r2SCAN+D3(BJ) predicts that HfZr2PtTe8 [No. 156] has a N(E) within ~0.4 eV of EF of 0.231 states/eV per atom.